Calculated properties

Compound & Case & Method & Remark & Result \\
\hline
a free-standing (011) film of 8 cation layers cut from monoclinic (P21/c) ZrO2 & with 5 H2O taken up on each face per 38 Å² cell & PBEsol on r²SCAN+rVV10 geometries & not checked against measurements & energy relative to the bulk monoclinic (P21/c) phase and free H2O at 0 K -264.0 meV per cation \\
free-standing (110)-oriented film of polar orthorhombic HfO2 (Pmn21, 5 cation layers thick) & indexed in a 3.4 × 5.1 × 3.8 Å basis, double-sided H2O adsorption, 4 per side per 47 Å² cell & LDA on r²SCAN+rVV10 geometries & not checked against measurements & energy relative to the bulk monoclinic (P21/c) phase and free H2O at 0 K -127.8 meV per cation; energy of the crystal that it was cut from relative to the bulk monoclinic (P21/c) phase 101.0 meV per cation \\
m-Hf0.5Zr0.5O2 (-111) slab in vacuum (P21/c, 5 cation layers) & Hf and Zr on alternating planes, each surface covered with 3 H2O per 44 Å² cell & one-shot HSE06 on r²SCAN+rVV10 orbitals and geometries & not checked against measurements & energy relative to the bulk monoclinic (P21/c) phase and free H2O at 0 K -18.0 meV per cation \\